Relaxed structures from a DFT study of atomic I adsorbed on Si-terminated IrSi(011) (axes b < a < c) precovered with 7.6 Si per nm²

They can include metastable forms and reference structures, such as a clean host or a free molecule. Learned potentials proposed many of the starting structures, and made any amorphous part.

A slab (IIr48Si60), relaxed in rev-vdW-DF2 with the first 48 atoms held:
109
Lattice="13.176 0 0 -5.5698 11.9409 0 0 0 25" pbc="T T F"
Si 6.923 2.416 6
Si -0.296 2.818 6
Si 2.237 5.401 6
Si 8.194 5.803 6
Si -2.449 8.386 6
Si 3.507 8.788 6
Si 6.04 11.371 6
Si -1.179 11.774 6
Ir 0.398 0.6 6.788
Ir 4.62 2.107 6.788
Ir 8.888 3.585 6.788
Ir -0.066 5.092 6.788
Ir 4.201 6.571 6.788
Ir 8.423 8.078 6.788
Ir -0.485 9.556 6.788
Ir 3.737 11.063 6.788
Ir 6.696 0.194 7.05
Ir 10.963 1.672 7.05
Ir 2.009 3.179 7.05
Ir 6.277 4.657 7.05
Ir -2.677 6.164 7.05
Ir 1.59 7.643 7.05
Ir 5.812 9.15 7.05
Ir -3.096 10.628 7.05
Si 2.703 0.961 7.837
Si 8.66 1.364 7.837
Si 11.193 3.947 7.837
Si 3.973 4.349 7.837
Si 6.506 6.932 7.837
Si -0.713 7.334 7.837
Si 1.82 9.917 7.837
Si 7.777 10.319 7.837
Si 12.434 0.724 8.916
Si 5.215 1.126 8.916
Si 7.747 3.709 8.916
Si 0.528 4.111 8.916
Si 3.061 6.694 8.916
Si 9.018 7.096 8.916
Si -1.625 9.68 8.916
Si 4.331 10.082 8.916
Ir 10.131 0.415 9.704
Ir 1.222 1.894 9.704
Ir 5.444 3.401 9.704
Ir 9.712 4.879 9.704
Ir 0.758 6.386 9.704
Ir 5.025 7.864 9.704
Ir -3.929 9.371 9.704
Ir 0.339 10.849 9.704
Ir 2.851 4.509 9.934
Ir 7.537 1.515 9.955
Ir -1.375 2.994 10.023
Ir 7.118 5.975 10.019
Ir -1.84 7.487 9.966
Ir 2.425 8.955 10.028
Ir 6.652 10.466 9.964
Ir -2.272 11.936 10.033
Si 3.531 2.295 10.72
Si 9.513 2.652 10.721
Si 4.84 5.63 10.695
Si 7.322 8.268 10.748
Si 0.14 8.616 10.725
Si 2.636 11.252 10.728
Si -1.168 5.282 10.758
Si -4.553 11.6 10.768
Si 0.097 2.025 11.84
Si 6.045 2.486 11.83
Si 8.58 5.013 11.822
Si 1.338 5.49 11.826
Si 3.887 7.986 11.8
Si -3.337 8.497 11.848
Si -0.841 10.968 11.813
Si 5.166 11.423 11.806
Ir 6.734 0.233 12.546
Ir 2.096 3.263 12.479
Ir -2.625 6.228 12.606
Ir 5.872 9.232 12.622
Ir 10.974 1.716 12.736
Ir 6.319 4.694 12.845
Ir 3.653 5.728 12.776
Ir -1.061 8.714 12.828
Ir 4.082 1.236 12.891
Ir 8.342 2.715 12.858
Ir -0.575 4.229 12.915
Ir 7.903 7.234 12.909
Ir 1.602 7.681 12.866
Ir 3.199 10.175 12.876
Ir -3.093 10.694 12.941
Ir 7.462 11.756 12.898
Si 10.295 3.983 13.595
Si 5.587 6.952 13.563
Si 0.889 9.967 13.582
Si 1.766 1.108 13.711
Si 4.427 3.469 13.7
Si 8.183 9.478 13.719
Si 9.092 0.445 13.769
Si -0.264 6.452 13.752
Si 5.396 0.172 14.642
Si 0.839 3.189 14.635
Si 4.408 8.994 14.639
Si 11.485 0.55 14.721
Si 9.204 6.165 14.676
Si 7.544 4.022 14.801
Si 2.854 6.961 14.777
Si -1.832 9.952 14.835
Si 7.419 1.49 15.004
Si 2.801 4.489 14.953
Si -1.909 7.429 15.04
Si 6.417 10.178 15.086
I 11.701 1.757 16.901

A slab (IIr48Si60), relaxed in rev-vdW-DF2 with the first 48 atoms held:
109
Lattice="13.176 0 0 -5.5698 11.9409 0 0 0 25" pbc="T T F"
Si 6.923 2.416 6
Si -0.296 2.818 6
Si 2.237 5.401 6
Si 8.194 5.803 6
Si -2.449 8.386 6
Si 3.507 8.788 6
Si 6.04 11.371 6
Si -1.179 11.774 6
Ir 0.398 0.6 6.788
Ir 4.62 2.107 6.788
Ir 8.888 3.585 6.788
Ir -0.066 5.092 6.788
Ir 4.201 6.571 6.788
Ir 8.423 8.078 6.788
Ir -0.485 9.556 6.788
Ir 3.737 11.063 6.788
Ir 6.696 0.194 7.05
Ir 10.963 1.672 7.05
Ir 2.009 3.179 7.05
Ir 6.277 4.657 7.05
Ir -2.677 6.164 7.05
Ir 1.59 7.643 7.05
Ir 5.812 9.15 7.05
Ir -3.096 10.628 7.05
Si 2.703 0.961 7.837
Si 8.66 1.364 7.837
Si 11.193 3.947 7.837
Si 3.973 4.349 7.837
Si 6.506 6.932 7.837
Si -0.713 7.334 7.837
Si 1.82 9.917 7.837
Si 7.777 10.319 7.837
Si 12.434 0.724 8.916
Si 5.215 1.126 8.916
Si 7.747 3.709 8.916
Si 0.528 4.111 8.916
Si 3.061 6.694 8.916
Si 9.018 7.096 8.916
Si -1.625 9.68 8.916
Si 4.331 10.082 8.916
Ir 10.131 0.415 9.704
Ir 1.222 1.894 9.704
Ir 5.444 3.401 9.704
Ir 9.712 4.879 9.704
Ir 0.758 6.386 9.704
Ir 5.025 7.864 9.704
Ir -3.929 9.371 9.704
Ir 0.339 10.849 9.704
Ir 2.835 4.488 9.925
Ir 7.539 1.525 9.953
Ir -1.38 2.984 10.033
Ir 7.091 5.962 10.033
Ir -1.836 7.49 9.956
Ir 2.428 8.96 10.033
Ir 6.65 10.467 9.97
Ir -2.264 11.933 10.026
Si 3.532 2.297 10.708
Si 9.516 2.647 10.732
Si -1.155 5.286 10.728
Si 7.323 8.257 10.735
Si 0.151 8.608 10.729
Si 2.637 11.262 10.704
Si -4.544 11.593 10.732
Si 4.786 5.624 10.791
Si 0.057 1.999 11.806
Si 6.036 2.499 11.823
Si 8.55 4.993 11.811
Si 1.39 5.492 11.837
Si 3.887 7.986 11.805
Si -3.337 8.467 11.831
Si -0.823 10.943 11.802
Si 5.157 11.458 11.828
Ir 6.749 0.236 12.523
Ir 2.083 3.214 12.511
Ir -2.616 6.205 12.546
Ir 5.87 9.195 12.611
Ir 4.098 1.194 12.834
Ir 8.311 2.747 12.829
Ir -1.061 8.707 12.826
Ir 3.214 10.206 12.835
Ir 7.427 11.696 12.837
Ir 10.969 1.722 12.887
Ir -0.576 4.212 12.871
Ir 6.282 4.688 12.923
Ir 7.919 7.201 12.899
Ir 1.618 7.714 12.885
Ir -3.089 10.663 12.888
Ir 3.64 5.749 13.011
Si 1.793 1.005 13.581
Si 10.278 4.003 13.592
Si 5.633 6.982 13.555
Si 0.885 9.983 13.583
Si 9.085 0.481 13.715
Si -0.246 6.442 13.735
Si 8.207 9.44 13.733
Si 4.464 3.371 13.773
Si 5.41 0.156 14.627
Si 0.696 3.095 14.621
Si 9.241 6.127 14.656
Si 3.083 7.379 14.715
Si 4.565 9.347 14.651
Si 12.21 1.02 14.816
Si -1.859 9.954 14.832
Si 7.534 3.974 14.855
Si 2.724 4.322 14.873
Si 7.433 1.45 14.989
Si -1.909 7.421 14.99
Si 6.656 10.479 15.134
I 2.383 7.054 17.108

A slab (IIr48Si60), relaxed in rev-vdW-DF2 with the first 48 atoms held:
109
Lattice="13.176 0 0 -5.5698 11.9409 0 0 0 25" pbc="T T F"
Si 6.923 2.416 6
Si -0.296 2.818 6
Si 2.237 5.401 6
Si 8.194 5.803 6
Si -2.449 8.386 6
Si 3.507 8.788 6
Si 6.04 11.371 6
Si -1.179 11.774 6
Ir 0.398 0.6 6.788
Ir 4.62 2.107 6.788
Ir 8.888 3.585 6.788
Ir -0.066 5.092 6.788
Ir 4.201 6.571 6.788
Ir 8.423 8.078 6.788
Ir -0.485 9.556 6.788
Ir 3.737 11.063 6.788
Ir 6.696 0.194 7.05
Ir 10.963 1.672 7.05
Ir 2.009 3.179 7.05
Ir 6.277 4.657 7.05
Ir -2.677 6.164 7.05
Ir 1.59 7.643 7.05
Ir 5.812 9.15 7.05
Ir -3.096 10.628 7.05
Si 2.703 0.961 7.837
Si 8.66 1.364 7.837
Si 11.193 3.947 7.837
Si 3.973 4.349 7.837
Si 6.506 6.932 7.837
Si -0.713 7.334 7.837
Si 1.82 9.917 7.837
Si 7.777 10.319 7.837
Si 12.434 0.724 8.916
Si 5.215 1.126 8.916
Si 7.747 3.709 8.916
Si 0.528 4.111 8.916
Si 3.061 6.694 8.916
Si 9.018 7.096 8.916
Si -1.625 9.68 8.916
Si 4.331 10.082 8.916
Ir 10.131 0.415 9.704
Ir 1.222 1.894 9.704
Ir 5.444 3.401 9.704
Ir 9.712 4.879 9.704
Ir 0.758 6.386 9.704
Ir 5.025 7.864 9.704
Ir -3.929 9.371 9.704
Ir 0.339 10.849 9.704
Ir 7.525 1.508 9.992
Ir -1.381 2.983 10.031
Ir 2.846 4.501 9.95
Ir 7.115 5.967 10.025
Ir -1.835 7.491 9.96
Ir 2.426 8.959 10.022
Ir 6.65 10.475 9.953
Ir -2.259 11.936 10.017
Si 3.516 2.298 10.71
Si 9.518 2.64 10.73
Si -1.171 5.283 10.726
Si 4.837 5.621 10.703
Si 7.33 8.266 10.722
Si 0.142 8.628 10.729
Si 2.613 11.26 10.741
Si -4.542 11.599 10.722
Si 0.043 1.994 11.812
Si 6.02 2.453 11.843
Si 8.552 4.973 11.813
Si 1.321 5.444 11.82
Si 3.867 7.957 11.791
Si -3.337 8.452 11.828
Si -0.796 10.968 11.836
Si 5.137 11.451 11.83
Ir 2.031 3.214 12.54
Ir -2.628 6.207 12.543
Ir 5.861 9.168 12.533
Ir 6.715 0.192 12.737
Ir 4.056 1.244 12.849
Ir 8.301 2.712 12.816
Ir 3.621 5.697 12.777
Ir 1.603 7.656 12.793
Ir -1.032 8.721 12.842
Ir 3.223 10.163 12.824
Ir -3.11 10.661 12.817
Ir 7.408 11.678 12.813
Ir 10.961 1.705 12.891
Ir -0.613 4.207 12.874
Ir 6.283 4.678 12.867
Ir 7.902 7.18 12.867
Si 1.754 0.995 13.594
Si 10.254 3.986 13.614
Si 5.583 6.95 13.565
Si 9.084 0.447 13.75
Si 4.389 3.46 13.718
Si -0.287 6.447 13.719
Si 8.209 9.413 13.717
Si 0.982 9.854 13.742
Si 0.708 3.148 14.637
Si 9.236 6.132 14.642
Si 4.501 9.092 14.618
Si 5.231 0.277 14.705
Si 12.187 0.977 14.825
Si 7.527 3.967 14.797
Si 2.836 6.988 14.752
Si -1.871 10.007 14.761
Si 7.417 1.406 15.049
Si 2.733 4.455 14.978
Si -1.917 7.465 15.021
Si 6.537 10.38 14.974
I 1.245 9.648 16.361

A slab (IIr48Si60), relaxed in rev-vdW-DF2 with the first 48 atoms held:
109
Lattice="13.176 0 0 -5.5698 11.9409 0 0 0 25" pbc="T T F"
Si 6.923 2.416 6
Si -0.296 2.818 6
Si 2.237 5.401 6
Si 8.194 5.803 6
Si -2.449 8.386 6
Si 3.507 8.788 6
Si 6.04 11.371 6
Si -1.179 11.774 6
Ir 0.398 0.6 6.788
Ir 4.62 2.107 6.788
Ir 8.888 3.585 6.788
Ir -0.066 5.092 6.788
Ir 4.201 6.571 6.788
Ir 8.423 8.078 6.788
Ir -0.485 9.556 6.788
Ir 3.737 11.063 6.788
Ir 6.696 0.194 7.05
Ir 10.963 1.672 7.05
Ir 2.009 3.179 7.05
Ir 6.277 4.657 7.05
Ir -2.677 6.164 7.05
Ir 1.59 7.643 7.05
Ir 5.812 9.15 7.05
Ir -3.096 10.628 7.05
Si 2.703 0.961 7.837
Si 8.66 1.364 7.837
Si 11.193 3.947 7.837
Si 3.973 4.349 7.837
Si 6.506 6.932 7.837
Si -0.713 7.334 7.837
Si 1.82 9.917 7.837
Si 7.777 10.319 7.837
Si 12.434 0.724 8.916
Si 5.215 1.126 8.916
Si 7.747 3.709 8.916
Si 0.528 4.111 8.916
Si 3.061 6.694 8.916
Si 9.018 7.096 8.916
Si -1.625 9.68 8.916
Si 4.331 10.082 8.916
Ir 10.131 0.415 9.704
Ir 1.222 1.894 9.704
Ir 5.444 3.401 9.704
Ir 9.712 4.879 9.704
Ir 0.758 6.386 9.704
Ir 5.025 7.864 9.704
Ir -3.929 9.371 9.704
Ir 0.339 10.849 9.704
Ir 3.314 0.008 10.025
Ir 7.539 1.526 9.953
Ir -1.374 2.989 10.03
Ir 2.852 4.503 9.962
Ir 7.116 5.972 10.031
Ir -1.841 7.473 9.974
Ir 2.413 8.954 10.03
Ir 6.653 10.476 9.953
Si 3.522 2.299 10.74
Si 9.526 2.648 10.711
Si -1.183 5.283 10.747
Si 4.835 5.63 10.727
Si 7.33 8.273 10.723
Si 2.642 11.251 10.73
Si -4.539 11.607 10.72
Si 0.123 8.616 10.789
Si 0.084 2.02 11.816
Si 6.033 2.511 11.83
Si 8.599 5.022 11.814
Si 1.374 5.494 11.821
Si 3.87 7.99 11.808
Si -3.303 8.453 11.826
Si -0.791 10.977 11.831
Si 5.16 11.457 11.832
Ir 6.774 0.27 12.527
Ir 5.872 9.2 12.54
Ir 2.065 3.244 12.583
Ir -2.603 6.262 12.74
Ir 8.339 2.749 12.801
Ir 3.637 5.73 12.827
Ir -3.081 10.677 12.804
Ir 7.446 11.689 12.825
Ir 4.104 1.244 12.886
Ir 10.999 1.72 12.882
Ir -0.578 4.246 12.892
Ir 6.298 4.699 12.879
Ir 7.891 7.19 12.866
Ir 1.614 7.708 12.885
Ir 3.22 10.201 12.895
Ir -1.034 8.765 12.986
Si 1.787 1.015 13.59
Si 10.279 3.973 13.576
Si -0.261 6.482 13.647
Si 5.585 6.993 13.585
Si 9.108 0.491 13.72
Si 4.42 3.466 13.739
Si 8.254 9.416 13.743
Si 0.926 10.036 13.668
Si 5.472 0.208 14.644
Si 4.549 9.133 14.645
Si 0.735 3.162 14.666
Si 9.011 6.077 14.715
Si 12.237 1.01 14.82
Si 7.504 3.947 14.804
Si 2.867 6.991 14.821
Si -2.417 7.713 14.909
Si -1.965 10.192 14.891
Si 7.471 1.479 15.01
Si 2.781 4.45 15.029
Si 6.583 10.421 14.984
I -0.513 6.525 16.397
